First-principles data

sinoite (disilicon dinitride oxide), Sb_Si by HSE06 -> d_min(Sb–N), q = -3 2.13 Å, Sb dopant offset from the lattice site at q = -3 0.81 Å, d_min(Sb–O), q = -5 2.17 Å, Sb dopant offset from the lattice site at q = -5 1.76 Å
GaAl7N8 (Cm), Sb on Ga's site, an ordered alloy by HSE06 -> d_min(Sb–N), q = -2 2.14 Å, Sb dopant offset from the lattice site at q = -2 0.41 Å